Simulation summary

Within r2SCAN, the (0001) surface of CaMg4Zn4P6 (P-3m1) is found to have an ionization potential (IP) of 4.96 eV.
Within HSE06, Ta3WMoB5O20 (I4_1md) is found to have a D_calc of 7.54 g cm⁻³ and an energy relative to competing phases of 48 meV per atom.
Within r2SCAN+rVV10, KFeSe2 (C2/c) is found to have a D_calc of 3.84 g cm⁻³, an energy relative to competing phases of 45 meV per atom and a cohesive energy Ec of 3.68 eV per atom.
Within r2SCAN, La3Si3Sb (Immm) is found to have a formation energy per atom of -0.90 eV per atom.
Within HSE06, Ca2VO4 (Pbca) is found to have a formation energy per atom of -2.93 eV per atom.
NaRuO3 (R-3) was studied in r2SCAN, where its theoretical band gap equals 1.02 eV.
Within r2SCAN, V6ZnSn (R-3m) is found to have a magnetic moment of 0.00 μB per atom.
Y2BiO5 (P-1) was studied in r2SCAN+rVV10, where its D_calc equals 6.68 g cm⁻³, its energy relative to competing phases equals 55 meV per atom and its cohesive energy Ec equals 6.06 eV per atom.
Within r2SCAN, Sr2SbF (P4/nmm) is found to have a formation energy per atom of -2.36 eV per atom.
Within r2SCAN, YNi2C2 (Pm) (remark: the magnetic order is undecided) is found to have a highest magnetic moment on any atom of 0.99 μB, a saturation magnetization of 0.06 T, a spin polarization ratio at the Fermi energy (absolute value) of 16 % and an energy by which FM order is favored over the best competing order of 0.0 meV per magnetic atom.
Bi2SbSe5 (P2/c) was studied in r2SCAN+rVV10, where its formation energy per atom equals -0.34 eV per atom.
Within r2SCAN+U+rVV10, Mg3TeO5 (P3_121) (treated as non-magnetic) is found to have a D_calc of 4.53 g cm⁻³.
Within r2SCAN, a (10-11)-oriented YFe3Si2 surface (P6/mmm) is found to have a work function Φ of 4.23 eV.
ZnGa2SiS6 (Pnc2) was studied in r2SCAN+rVV10, where its atomic volume equals 21.1 A^3/atom.
V2CS2 (R-3m) was studied in r2SCAN, where its theoretical band gap equals 0.00 eV.
Within r2SCAN, CrWN2 (P-3m1) is found to have a modulus of elasticity in shear of 217.7 GPa and a Young modulus of 535 GPa.
Within r2SCAN+rVV10, K2CaCdSb2 (Pmc2_1) is found to have a D_calc of 4.19 g cm⁻³, an energy relative to competing phases of 36 meV per atom and a cohesive energy Ec of 2.58 eV per atom.
WFePt2 (I4/mmm) was studied in LDA, by the generalised Bloch theorem, where its GBT spin-spiral energy gain ΔE vs. the lowest collinear state equals 0.0 meV per magnetic atom.
ScBe3B2 (P6/mmm) (treated as non-magnetic) was studied in r2SCAN, where its D_calc equals 2.85 g cm⁻³, its cohesive energy Ec equals 4.73 eV per atom and its density of states at the Fermi level equals 0.291 per eV per atom.
MnFeIn2O6 (Pnma) was studied in r2SCAN+U, where its D_calc equals 6.18 g cm⁻³ and its energy relative to competing phases equals -1 meV per atom.
Within r2SCAN, Mo4C (P-3m1) is found to have a formation energy per atom of 0.22 eV per atom.
PbY2Te4 (Pnma) (no spin) was studied in r2SCAN+rVV10, where its atomic volume equals 34.0 A^3/atom.
Ca3CSe (Cm) was studied in r2SCAN, where its formation energy per atom equals -0.98 eV per atom.
Ni12Al11Si (P4/mmm) was studied in r2SCAN+DMFT at 600 K with a fixed double counting, paramagnetic, where its DMFT gap in the paramagnetic phase equals 0.0 eV, its m*/m_band (DMFT) equals 1.15, its DMFT Sommerfeld coefficient per mole of formula units equals 24.2 mJ/(mol K²), its largest DMFT instantaneous local moment m_inst along the spin quantisation axis equals 0.90 μB and its largest persistent on-site moment along one axis in the paramagnetic DMFT solution equals 0.04 μB.
NdCr2Fe2Al8 (Fmmm) was studied in r2SCAN, where its K0 equals 101 GPa.
Within r2SCAN+rVV10, a (0001)-oriented K2AgHgAsSe surface (P-3m1) is found to have a specific surface energy of 0.48 J/m2.
a (10-1)-oriented BeSnAsP surface (Cc) was studied in r2SCAN, where its specific surface energy equals 0.95 J/m2.
YCrMoN4 (Imm2) was studied in r2SCAN, where its formation energy per atom equals -0.93 eV per atom.
ZrTi2Fe2Rh3Sn3 (Imm2) was studied in r2SCAN, where its atomic volume equals 16.7 A^3/atom.
Within r2SCAN+rVV10, Rh2Al2Bi (P21/m) is found to have a formation energy per atom of -0.89 eV per atom.
Within r2SCAN, Cs7(CN)I6 (R3) is found to have a D_calc of 4.27 g cm⁻³, an energy relative to competing phases of 28 meV per atom and a cohesive energy Ec of 3.14 eV per atom.
Within PBEsol, Ca3CuNi2N3 (Cccm) is found to have a modulus of elasticity in shear of 57 GPa and a Young modulus of 145 GPa.